DFT results

MgCdSSe (space group P3m1), -2.4% equibiaxial strain in (10-10) by GW (G0W0 from PBE) => theoretical direct gap Eg,dir 2.336 eV
Ba2OS (space group R-3m) by r²SCAN+rVV10 => theoretical direct gap Eg,dir 2.398 eV
SnSi3Ge4 (space group Pmm2) by PBE0@PBE (remark: doubtful: the step to a band edge, which was taken from another method's bands, may not hold here) => theoretical direct gap Eg,dir 1.554 eV
MoWS4, sheet, +3% biaxial strain in its plane by GFN1-xTB (tight binding) => theoretical direct gap Eg,dir 1.375 eV